Simulation summary

CH3 adsorbed on Si(111), with one H on each top Si atom, coverage 0.87 per nm², intact / ωB97M-V//r²SCAN+rVV10 (remark: not checked against measurements; at best metastable, as a reacted form is lower in r2SCAN+rVV10; a bond of the surface opens) / adsorption energy (negative if bound): -0.57 eV
adsorbed Si2H6 on Si-terminated CoSi2(111) carrying 9.0 pre-adsorbed Cl per nm², 1.12 nm² cell / rev-vdW-DF2 (remark: this method missed its lab check on clean surfaces; the surface itself rearranges; may include a further rebuilding of the surface) / adsorption energy E_ads (negative = bound): -0.26 eV / adsorption energy penalty vs. the clean surface (positive = weaker binding): 0.09 eV
hexafluorobutadiene adsorbed on hydroxylated bixbyite In2O3(111), with 3.4 bridging OH per nm², coverage 0.56 per nm², intact / RPBE-D3//r²SCAN+rVV10 (remark: not checked against measurements; electrons probably enter the slab's conduction band, so it's sensitive to the cell and method; a lower structure may have been missed; a bond of the surface opens) / adsorption energy (negative if bound): -1.41 eV
SiI3N(C(CH3)(NCH(CH3)2))(CH(CH3)2) adsorbed on Ni/Si-terminated NiSi(010) (axes b < a < c) / optB88-vdW//rev-vdW-DF2 (remark: the same calculation in rev-vdW-DF2 missed its lab check; the surface itself rearranges; a lower, chelated state may have been missed) / adsorption energy E_ads (negative = bound): -1.04 eV / formation energy referenced to gas-phase CH4, NH3, SiH4, HI and H2: 2.88 eV
SiH2Cl2 adsorbed on silicon-terminated IrSi(011) (lattice axes b < a < c) with a precoverage of 7.6 Si per nm², 1.57 nm² cell / rev-vdW-DF2 (remark: this method missed its lab check on clean surfaces) / adsorption energy E_ads (negative = bound): -0.44 eV
Co(CH2CHCH2)(CO)3 on Co/Si-terminated CoSi(100) at an initial Co adatom coverage of 20.5 × 10¹⁴ cm⁻², 1.56 nm² cell / r²SCAN+rVV10//rev-vdW-DF2 (remark: the same calculation in rev-vdW-DF2 missed its lab check on clean surfaces; the energy of spin polarization is rev-vdW-DF2's; an adsorbed state may be short-lived; it may split as it lands; the slab's lower magnetic state isn't used) / adsorption energy E_ads (negative = bound): -5.10 eV
SiH2Cl2 adsorbed on Ge(100)-(2×1), with one SH and one H on each dimer, and every SH on the same side of the row, coverage 0.78 per nm², intact / RPBE-D3//r²SCAN+rVV10 (remark: not checked against measurements) / adsorption energy (negative if bound): -0.37 eV
Si2Cl6 adsorbed on Si-terminated NiSi2(111) precovered with 15.6 Ni per nm², 1.15 nm² cell / optB88-vdW//rev-vdW-DF2 (remark: the same calculation in rev-vdW-DF2 missed its lab check on clean surfaces) / adsorption energy E_ads (negative = bound): -1.09 eV
CH3 adsorbed on Al/Cu-terminated η2-CuAl(001) (axes b < c < a) / RPBE//rev-vdW-DF2 (remark: the same calculation in rev-vdW-DF2 missed its lab check) / adsorption energy E_ads (negative = bound): -2.09 eV / ΔE_form (ref. CH4(g) and H2(g)): 0.28 eV
N2 adsorbed on α-cristobalite SiO2(101) with 4.9 F per nm², coverage 0.61 per nm², intact / ωB97M-V//r²SCAN+rVV10 (remark: not checked against measurements) / adsorption energy (negative if bound): -0.14 eV
CH2NCCH adsorbate on Al/Cu-terminated θ-phase CuAl2(101) / rev-vdW-DF2 (remark: this method missed its lab check) / adsorption energy E_ads (negative = bound): -2.61 eV / E_form (ref. CH4(g), NH3(g), H2(g)): 4.64 eV
Al(CH3)Cl2 adsorbed on Al-terminated Ni2Al3(10-11) / rev-vdW-DF2 (remark: this method missed its lab check) / adsorption energy E_ads (negative = bound): -2.36 eV / formation energy taking Al(s), CH4(g), HCl(g) and H2(g) as the reference states: -3.90 eV
RhCl(PF3)2 adsorbed on Rh(211) precovered with 7.9 NH per nm², 1.78 nm² cell / rev-vdW-DF2 (remark: this method missed its lab check on clean surfaces; an adsorbed state may be short-lived; it may split as it lands) / adsorption energy E_ads (negative = bound): -2.48 eV
SiH2(NEt2)2 adsorbed on bare rutile SnO2(110), coverage 0.58 per nm², intact / HSE06-D3//r²SCAN+rVV10 (remark: not checked against measurements; depends on the slab's thickness; at best metastable, as a reacted form is lower in r2SCAN+rVV10) / adsorption energy (negative if bound): -2.04 eV
SiH(NMe2)3 adsorbed on bare hexagonal La2O3(0001), coverage 0.83 per nm², intact / r²SCAN+rVV10 (remark: not checked against measurements) / adsorption energy (negative if bound): -1.35 eV
ZrCl4 on clean RuO2(110), coverage 0.85 per nm², intact / vdW-DF2 (remark: the same calculation in r2SCAN+rVV10 missed its lab check; partly dissociated, with a bond stretched by over 18%) / adsorption energy (negative if bound): -2.43 eV
dimethylaminosilane on a bare TiC(100) slab, coverage 0.82 per nm², intact / vdW-DF2 (remark: the same calculation in r2SCAN+rVV10 missed its lab check; at best metastable, as a reacted form is lower in r2SCAN+rVV10) / adsorption energy (negative if bound): -0.75 eV
Al(NMe2)3 adsorbed on bare monoclinic ZrO2(-111), coverage 0.75 per nm², intact / r²SCAN+rVV10 (remark: not checked against measurements; counts from the monomer, though the vapour can be largely dimers) / adsorption energy (negative if bound): -4.02 eV
Sc(acac)3 adsorbed on Al/Sc-terminated Al3Sc(111) precovered with 10.3 Sc per nm², 2.03 nm² cell, acac: acetylacetonate / rev-vdW-DF2 (remark: this method missed its lab check on clean surfaces; the surface itself rearranges; it may split as it lands) / adsorption energy E_ads (negative = bound): -11.58 eV
Ru(cymene)(tmm) adsorbed on Ru(0001) precovered with 3.8 NH per nm², 1.59 nm² cell, cymene: p-cymene, tmm: trimethylenemethane / rev-vdW-DF2 (remark: this method missed its lab check on clean surfaces) / adsorption energy E_ads (negative = bound): -0.96 eV / adsorption energy penalty vs. the clean surface (positive = weaker binding): 0.83 eV
adsorbed AlH(CH3)2 on Al-terminated Al3Ta(110) carrying 17.9 pre-adsorbed Ta per nm², 1.4 nm² cell / RPBE//rev-vdW-DF2 (remark: the same calculation in rev-vdW-DF2 missed its lab check on clean surfaces; it may split as it lands) / adsorption energy E_ads (negative = bound): -2.58 eV / adsorption energy penalty vs. the clean surface (positive = weaker binding): -1.56 eV
cyclic surface species [CH2CH2CH2CH2CH2] on the Al termination of NiAl(100) / rev-vdW-DF2 (remark: this method missed its lab check) / adsorption energy E_ads (negative = bound): -0.40 eV / ΔE_form (ref. CH4(g) and H2(g)): 3.06 eV
hexafluoroacetylacetone (enol) adsorbed on GaN(0001), with OH on three in four of the top Ga atoms and H2O on the rest, coverage 0.95 per nm², intact / rev-vdW-DF2//r²SCAN+rVV10 (remark: not checked against measurements; the slab has an unscreened polarization field; the surface is metastable, as it has a lower form; at best metastable, as a reacted form is lower in r2SCAN+rVV10) / adsorption energy (negative if bound): -0.60 eV
SiF4 adsorbed on Si-terminated tetragonal WSi2(112) precovered with 14.5 Si per nm², 1.24 nm² cell / r²SCAN+rVV10//rev-vdW-DF2 (remark: the same calculation in rev-vdW-DF2 missed its lab check on clean surfaces; an adsorbed state may be short-lived; the search may have missed a lower arrangement of the layer) / adsorption energy E_ads (negative = bound): -0.30 eV / adsorption energy penalty vs. the clean surface (positive = weaker binding): -0.04 eV